Simulation summary

HSE06 run on ordered In₀.₂₅Al₀.₇₅As [P4̄3m, #215], substitutional tellurium on the arsenic site (TeAs), ordered alloy finished: minimum Te–Al interatomic distance in charge state +1 = 2.69 Å, off-center distance of the Te dopant, charge state +1 = 0.02 Å
DD-RSH-CAM run on ordered AlSb₀.₅As₀.₅ [P4̄m2, #115], substitutional tellurium on the arsenic site (TeAs), ordered alloy finished: minimum Te–Al interatomic distance in charge state +1 = 2.72 Å, off-center distance of the Te dopant, charge state +1 = 0.00 Å